First-principles data

Formula; Symmetry; Case; Method; Energy of formation [eV per atom]
orthorhombic ordered Hf0.5Zr0.5Ge; Pmc21; 2/2 SL; SevenNet-l3i5 (machine-learned potential); -0.7